crystal	symmetry	system	functional	remark	result
AlMo<sub>3</sub>	Pm-3n	Cr3Si-type structure, in tension along [110], other stresses relaxed	DFT (r2SCAN)	-	volume change (at 15% tensile strain) 7.0 %; volume change (at 17.5% tensile strain) 8.1 %; volume change (at 20% tensile strain) 9.3 %; volume change (at 22.5% tensile strain) 10.4 %; volume change (at 25% tensile strain) 11.6 %; volume change (at 27.5% tensile strain) 12.5 %
β-Ga2O3	C2/m	Mg on Ga's site next to interstitial Ga, charge +1, spin 1/2, on the Ga site with 6 O at a mean 2.00 Å, about C1 symmetry, nucleus: O with 4 Ga at 1.91 to 2.19 Å, 2.92 Å from the atom with the most spin	r²SCAN on HSE06 geometries	this charge is never the stable one; in a test radical the isotropic part was over 25% off the all-electron value	isotropic ¹⁷O hyperfine coupling a -79.0 MHz; axial ¹⁷O hyperfine coupling b (A∥ = a + 2b) -9.39 MHz
hydroxylated (0001) face of La<sub>2</sub>O<sub>3</sub> in the hexagonal phase with an areal density of 10.0 OH per nm²	-	band of the rock of CH3 bonded to Si (the higher in wavenumber of 2 such; 3 modes per cell) at the reacting site after the step O-H* + SiMe3(NMe2) → O-SiMe3* + HNMe2, 1.2 nm² cell	r²SCAN+rVV10	such values missed their lab check in r2SCAN+rVV10; one of several forms of this termination; the product may have lower forms	harmonic wavenumber of the band's lowest mode 820 cm-1; harmonic wavenumber of the band's highest mode 836 cm-1
diamond cubic Si	Fd-3m	Se on Si's site next to Zn on Si's site, charge +1, spin 1/2, about Cs symmetry, nucleus: Si with 4 Si at 2.35 to 2.36 Å, 3.8 Å from the atom with the most spin, mean of 2 alike, the lower in isotropic coupling's size of 2 such	hybrid DFT (HSE06)	probably depends on the cell's size; the isotropic part lacks core polarization	isotropic ²⁹Si hyperfine coupling a -3.57 MHz; axial ²⁹Si hyperfine coupling b (A∥ = a + 2b) -2.46 MHz
amorphous InGaZnO4 with 6.9 OH per nm²	-	band of the Ga-O stretch of O bonded to Ga and Si (mixed with the antisymmetric Si-Cl stretch of Cl bonded to Si; one mode per cell) at the reacting site before the step O-Si(SiCl3)Cl2* + H2O → O-Si(SiCl3)Cl(OH)* + HCl (earlier: Si2Cl6 binds at O-H and loses Cl as HCl; SiCl3 = trichlorosilyl), 1.2 nm² cell	rev-vdW-DF2	not checked against measurements; one small patch, and a learned potential made the glass	infrared intensity (per cell, field normal to the surface) 28 km/mol
BN	F-43m	Mg on B's site next to interstitial H, in its lowest form at each charge	DFT (r2SCAN)	not checked against measurements	lowest principal value of the elastic dipole (positive if it expands the crystal) (charge -2, Fermi level at the valence band top) 34.4 eV; middle principal value of the elastic dipole (positive if it expands the crystal) (charge -2, Fermi level at the valence band top) 35.5 eV; highest principal value of the elastic dipole (positive if it expands the crystal) (charge -2, Fermi level at the valence band top) 40.2 eV
Al (aluminium)	Fm-3m	Ni_Al at the 60° 1/2⟨110⟩ dislocation, Burgers vector 1/2⟨110⟩, line along ⟨110⟩, glide plane (111), one defect per 8.5 Å of line	DFT-PBEsol	-	distance from Ni to its nearest atom (at the core) 2.56 Å; Löwdin charge of Ni (at the core) 0.60 e; distance of its best site from the core's centre 2.9 Å; excess Voronoi volume of its best site in the clean core -2.3 %
fragmentation of Si(CH<sub>3</sub>)<sub>3</sub>(OC(CH<sub>3</sub>)(CHC(CH<sub>3</sub>)(O))) adsorbed on Pt(111) into the surface species Si(CH<sub>3</sub>)<sub>3</sub> and 2,4-pentanedionate	-	acac: acetylacetonate	rev-vdW-DF2	this method missed its lab check	activation barrier from the adsorbed reactant 1.23 eV; energy of the transition state relative to the gas-phase reactant -0.58 eV
sapphire (aluminum(III) oxide)	-	oxygen self-interstitial neighboring a substitutional germanium impurity at the aluminum site (O<sub>i</sub>–Ge<sub>Al</sub>), charge 0, spin 1/2, about C1 symmetry, nucleus: Al with 7 O at 1.87 to 2.12 Å, 2.01 Å from the atom with the most spin	r²SCAN on HSE06 geometries	this charge is never the stable one; the isotropic part lacks core polarization	isotropic ²⁷Al hyperfine coupling a -23.8 MHz; axial ²⁷Al hyperfine coupling b (A∥ = a + 2b) -0.76 MHz
amorphous indium-zinc oxide (1:3 In:Zn)	-	O atom (bonded to 2 In and 2 Zn at 1.99 to 2.27 Å), defect-free, quenched sample 6	LAK on r²SCAN geometries	such values missed their lab check; a learned potential made the glass	quadrupole coupling C_Q of ¹⁷O 2.25 MHz
Mo(110)-(2×1)-O (θ = 1/2, 3-fold hollow sites)	-	C atom (bonded to 2 H and 2 C; one of 2 alike) of intact adsorbed BuOH, coverage 0.89 per nm²	r²SCAN ΔSCF on r²SCAN+rVV10 geometries	not checked against measurements	initial-state part of the C 1s shift (relative to C bonded to 2 H and 2 C in gaseous BuOH, a mean over 2 such atoms, after adding the adsorbate-free surface's work function) 1.21 eV
zinc-blende gallium monoarsenide	F-43m	arsenic vacancy neighboring a substitutional tin impurity at the gallium site (V<sub>As</sub>–Sn<sub>Ga</sub>), charge +1, spin 1/2, about Cs symmetry, nucleus: As with 3 Ga at 2.44 to 2.46 Å and 1 Sn at 2.73 Å, 5.99 Å from the atom with the most spin	PBEsol on HSE06 geometries	this charge is never the stable one; the isotropic part lacks core polarization; in a test radical the isotropic part was over 25% off the all-electron value	isotropic ⁷⁵As hyperfine coupling a 243 MHz; axial ⁷⁵As hyperfine coupling b (A∥ = a + 2b) 20.8 MHz